Computed values

[r2SCAN meta-GGA] 2H-AlN, defect pair of a substitutional oxygen impurity at the nitrogen site and a substitutional silicon impurity at the aluminum site, charge 0, Cs symmetry, atom: the defect's O, with 3 Al as neighbours: on-site force constant (stiffest axis, with all other atoms held) = 25.9 eV/Å², on-site force constant (middle axis, with all other atoms held) = 22.5 eV/Å², on-site force constant (softest axis, with all other atoms held) = 8.76 eV/Å²
[r2SCAN meta-GGA] 4H-SiC (P6₃mc), defect pair of a substitutional arsenic impurity at the silicon site and a native carbon interstitial, 4H polytype, charge -1, C1 symmetry, atom: the defect's C, with 1 C, 1 As and 2 Si as neighbours: on-site force constant (stiffest axis, with all other atoms held) = 57.5 eV/Å², on-site force constant (middle axis, with all other atoms held) = 30.2 eV/Å², on-site force constant (softest axis, with all other atoms held) = 5.19 eV/Å²
[r2SCAN meta-GGA] CuAu-I ordered In₀.₅Ga₀.₅As, defect pair of a substitutional beryllium impurity at the gallium site and an arsenic vacancy, In and Ga in alternate (001) planes (the real alloy is mostly random), charge +2, Cs symmetry, atom: the defect's Be, with 3 As as neighbours: on-site force constant (stiffest axis, with all other atoms held) = 9.06 eV/Å², on-site force constant (middle axis, with all other atoms held) = 8.55 eV/Å², on-site force constant (softest axis, with all other atoms held) = 2.91 eV/Å²
[r2SCAN meta-GGA] α-Al2O3 (R-3c), Si on Al's site next to Si on Al's site, charge -2, C3 symmetry, atom: the defect's Si, with 3 O and 1 Si as neighbours: on-site force constant (stiffest axis, with all other atoms held) = 47.6 eV/Å², on-site force constant (middle axis, with all other atoms held) = 47.5 eV/Å², on-site force constant (softest axis, with all other atoms held) = 34.4 eV/Å²